DFT results

Y₃MoS₆ (space group R-3, No. 148) by PBEsol (remark: not the ground state) => formation energy -1.6 eV per atom
MgHfTiO₅ (space group Cmc2₁, No. 36), ε_biax = +2.4% in the (001) plane by r2SCAN (remark: doubtful) => electron effective mass 3.26 electron masses
Li₂ZnTi₃O₈ (space group P2₁3, No. 198), (001)-plane biaxial strain: +1.6%, cell clamped out of plane by r2SCAN (remark: without LO-TO splitting) => highest zone-center phonon 720 cm⁻¹
Mg₆Te₅Se (space group C2/m, No. 12), -3.6% strain along [010], no Poisson relaxation by TPSSh => calculated band gap 1.1 eV
VNiSi₃ (space group Cmmm, No. 65) by HSE06 => formation energy -0.3 eV per atom
sodium lanthanum titanate (NaLaTi₂O₆) (space group P4/mmm, No. 123) by AM05 => calculated band gap 1.9 eV
BiHf₅N₄ (space group C2/m, No. 12) by PBEsol => density of states within about 0.2 eV of the Fermi level 0.466 states/eV per atom
Fe2Al (space group P-3m1) by rMGGAC => density of states within about 0.2 eV of the Fermi level 0.359 states/eV per atom, mean Fermi velocity 6.056 10⁵ m/s, spin polarisation near the Fermi level -4.23 %, largest spin moment on one atom 2.631 μB
Ba₂TiBiSe₆ (space group R-3, No. 148) by HSE06 (remark: doubtful: the average over energy may be far from the value at the Fermi level itself, and can even change the other way) => density of states within about 0.2 eV of the Fermi level 0.468 states/eV per atom
Mn₂Cd₅Ga (space group Pbam, No. 55) by HSE06 => density of states within about 0.4 eV of the Fermi level 0.378 states/eV per atom, spin polarisation near the Fermi level -20.39 %, largest spin moment on one atom 4.514 μB
ReSSe (space group Cm, No. 8) by rev-vdW-DF2 => volume 19 Å³ per atom
ordered Sn₀.₅Si₀.₃₇₅Ge₀.₁₂₅ (space group P3m1, No. 156), ε_biax = -0.75% in the (0001) plane by AM05 => calculated smallest direct gap 0.156 eV